DFT results

| Crystal | Space group | Case | Theory | Remark | Result |
|---|---|---|---|---|---|
| trigonal In2Al4N5P | P3m1 | - | revTPSS | - | ΔE_f -0.64 eV atom⁻¹ |
| orthorhombic Co4GaAl3 | Pmmm | - | r2SCAN | - | ΔE_f -0.45 eV atom⁻¹ |
| rhombohedral CsScTe2 | R3m | - | PET-OMat-S+D3(BJ) (machine-learned potential) | - | bulk modulus K 32 GPa |
| orthorhombic HgZn2SeTe2 | Imm2 | - | r2SCAN | - | directional harmonic mean hole mass ⟨1/m_h*⟩⁻¹ 0.151 m0 |
| Li8PoTe3 | Pm-3m | - | r2SCAN | - | ⟨ε_∞⟩ 4.728; long-wavelength index of refraction (isotropic average) 2.174; birefringence Δn (n_e − n_o) 0.000 |
| orthorhombic InAlPAs | Pmm2 | +1.5% uniaxial strain along [001] | rMS-RPBEl | - | strain energy 1.163 meV/atom; uniaxial normal stress (compression negative) 0.996 GPa |
| monoclinic W2VC3 | Cm | - | optB86b-vdW | - | density of states N(E) averaged over approximately E_F ± 0.2 eV 0.566 states/eV per atom |
| tetragonal BaZnSnSi2 | I-4m2 | - | PBEsol | - | lowest q = 0 optical phonon frequency ν_opt (minus sign if imaginary) 91.14 cm-1; ρ_ab (phonon-limited, 300 K) 26.41 uOhm cm; c-axis resistivity due to electron-phonon scattering at 300 K 281.6 uOhm cm; electron-phonon interaction constant lambda 0.801; electronic mean free path ℓ at 300 K 5.152 nm |
| trigonal SrPtTeO6 | P312 | -4.5% biaxial strain in the (0001) plane | LDA | - | volume per atom 13.0 Å3/atom |
| Cs4Mg2Cd2As3P | Fmm2 | - | PET-MAD-S 1.6 (machine-learned potential) | - | lowest q = 0 optical phonon frequency ν_opt (minus sign if imaginary) 55.82 cm-1 |
| rhombohedral Nb2V3Fe | R-3m | - | r2SCAN | - | density of states N(E) averaged over approximately E_F ± 0.2 eV 0.823 states/eV per atom |
| monoclinic HfTaZrSi6 | P2 | on the lattice of HfTaVSi6 | PBEsol | - | electron-phonon interaction constant lambda 0.240; electronic mean free path ℓ at 300 K 17.29 nm |
| orthorhombic W3S8O | Cmmm | - | r²SCAN-L | - | density of states N(E) averaged over approximately E_F ± 0.4 eV 0.506 states/eV per atom |
| rhombohedral Hf2CGe | R3m | - | r2SCAN | - | density of states N(E) averaged over approximately E_F ± 0.2 eV 0.394 states/eV per atom; Fermi velocity averaged over the Fermi surface 6.101 10⁵ m/s; direction-averaged ω_p 5.437 eV; bare in-plane plasma frequency ω_p,ab 6.021 eV; Drude plasma energy ħω_p along the c axis 4.022 eV; ⟨ρλ⟩ (orientational average) 11.74 10⁻¹⁶ Ω m² |
| orthorhombic CrNi5 | Cmmm | - | HISS | - | calculated VBM–CBM gap 0.00 eV |
| tetragonal BaPb3O4 | I4mm | on the lattice of SrPb3O4 | MACE-MPA-0 (machine-learned potential) | without LO-TO splitting | ω_max(Γ) 444 cm-1 |